Computed values

PBEsol predicts that C2Si3 [Cm] has a density of states within about 0.4 eV of the Fermi level of 0.206 states/eV per atom.
PBE predicts that the point defect In_Si (next to 4 Ni) in trigonal CoNi2Si6 [P-3m1] (4.17% In) has a density of states within about 0.4 eV of the Fermi level of 0.214 states/eV per atom.
PET-OMat-S (machine-learned potential) gives the neutral point defect Va_C (site 1 of 2) in orthorhombic TaNb2C3 [Immm] (30-atom cell, from the pure elements) a formation energy of 0.0 eV.
PBEsol gives Ge3Si3N8 [R3] a lattice constant a of 9.409 Å and a lattice constant c of 5.778 Å.